Compound; Symmetry; Case; Functional; Lowest optical phonon at the zone centre (negative if imaginary) [cm⁻¹]
Ni6Se; R-3m; -; SevenNet-0 (machine-learned potential); 54.92
pyrochlore Sc2Si2O7; Fd-3m; -; DFT-r2SCAN; 37.81
Co2PtFe8; C2/m; -; MACE-MPA-0 (machine-learned potential); 111.6
Sc2CrCu9; P4/mmm; -; PET-OMat-S (machine-learned potential); 39.43
Sn3S5Te; P31m; -; rev-vdW-DF2; 57.48
YRu12B6; R-3m; -; DFT-HSE06; 84.28
C7H7ClO4; P-1; pressure: 1 GPa; rVV10; 47.60
Ta3Mo5; Imm2; -; PET-OMat-S (machine-learned potential); 87.40